According to r2SCAN, sulvanite-type Cu3TaTe4 (temperature: 600, carriers: electrons, doping: 19) has an effective POP energy of 17 meV and a longitudinal modulus CL as entered in AMSET of 65 GPa.
At the r2SCAN level, PbPt6O8 (No. 200) shows a shear modulus of elasticity of 57 GPa and a Young's modulus of elasticity of 157 GPa.
At the PBEsol level, a (210) slab of Mg2RhAg (No. 225) shows a vacuum work function of 3.93 eV.
According to HSE06, Si3As4 (No. 11) has a computed lowest direct bandgap of 1.77 eV.
According to HSE06, MgHg3As16 (No. 2) has a computed lowest direct bandgap of 0.80 eV.
According to PBEsol, a (001) slab of K2Au3 (No. 71) has a vacuum work function of 1.61 eV.
According to r2SCAN+rVV10, the (100) surface of TiP2O6S (Fdd2) has an ionization potential (IP) of 8.15 eV.
According to r2SCAN+rVV10, a (2-1-13) slab of TmLuO3 (No. 148) has an E_surf of 1.91 J/m2.
At the r2SCAN level, LaNdRhIrO6 (No. 8) (temperature: 300) shows a lattice thermal conductivity along [001] at 300 K obtained by solving the BTE with r2SCAN force constants of 15.01 W m⁻¹ K⁻¹.
According to r2SCAN+U, Mo2Si2O7 (P-31m) has a shear modulus of elasticity of 49 GPa and a Young's modulus of elasticity of 132 GPa.
According to r2SCAN, a (001) slab of HfSiTe (No. 129) has a vacuum work function of 4.78 eV.
At the r2SCAN+rVV10 level, Ca3SnI2 (No. 151) shows a ρ_calc of 3.96 g/cm³ and an atomization energy per atom of 3.42 eV/atom.
According to r2SCAN, Hf2BeB3 (No. 69) has a shear modulus of elasticity of 218 GPa and a Young's modulus of elasticity of 491 GPa.
According to r2SCAN+rVV10, TlMn3AuTe4 (Ima2) has a largest local moment of 4.26 μ_B, a μ_0M_s of 0.00 T and an E(lowest non-FM order) − E(FM) of -253 meV per magnetic atom.
At the r2SCAN level, LiAl2PN4 (No. 31) (temperature: 300) shows a max. principal κL (300 K, BTE, r2SCAN) of 81.29 W m⁻¹ K⁻¹, an isotropic average of the lattice thermal conductivity tensor at 300 K without isotopic disorder (phonon Boltzmann equation, r2SCAN meta-GGA) of 80.17 W m⁻¹ K⁻¹, a four-phonon (4ph) share of scattering among the phonons responsible for heat transport at 300 K from the Peierls–Boltzmann equation in r2SCAN of 2.5 %, a Λ50 at 300 K (phonon BTE, r2SCAN) of 162.1 nm, an aa component of the lattice thermal conductivity tensor at 300 K (BTE with r2SCAN force constants) of 73.96 W m⁻¹ K⁻¹ and a lattice contribution to the thermal conductivity along b at 300 K (Boltzmann transport, r2SCAN meta-GGA) of 81.29 W m⁻¹ K⁻¹.
According to r2SCAN, Y2NiBeSi2 (No. 25) has an average volume per atom of 17.9 Å^3/atom.